## GeGa2O4 [No. 40], F_O center (site 1 of 3), on 1 of 24 sublattice sites
GGA-PBEsol results
substitutional energy: 1.2 eV

## MgCuP(001) surface [No. 129], t_film = 6.1 Å
r²SCAN results
electron affinity: 2.5 eV

## WAlO4 [Cmmm], La substituting for W, 1 in 4
r²SCAN+rVV10+SOC results
remark: doubtful: the average over energy may be far from the value at the Fermi level itself, and can even change the other way
near-Fermi-level density of states (DOS, window half-width ≈ 0.4 eV): 0.121 states/eV per atom

## IrCu [C2/m], (100) surface, 10.7 Å film
PET-OMAD-S (machine-learned potential) results
surface formation energy: 1.9 J m⁻²